DFT results

We ran transition-state theory on r2SCAN+rVV10 (no better than guessing on published processes) on the initial uptake of RuO4 after the inhibitor 2,2,6,6-tetramethyl-3,5-heptanedione (enol) (100 Pa; a full layer wherever it stays) on clean Cu(111) vs. SiOCH modelled as methylated a-SiO<sub>2</sub> with 2.8 Si-CH<sub>3</sub>/nm² and 1.4 OH/nm² (at 10 Pa precursor) (remark: this method missed its lab check on sticking probabilities; first steps on ideal surfaces, not a film's selectivity; one patch of a glass that a learned potential made; the slab may have a lower form; this approach missed its lab check on selectivity; uptake on Cu(111) may be too high; uptake on SiOCH may be too low) and found that its log10 uptake rate on Cu(111) minus log10 uptake rate on SiOCH at 150 °C is 13.2, its log10 uptake rate on Cu(111) minus log10 uptake rate on SiOCH at 250 °C is 11.5 and its log10 uptake rate on Cu(111) minus log10 uptake rate on SiOCH at 350 °C is 10.2.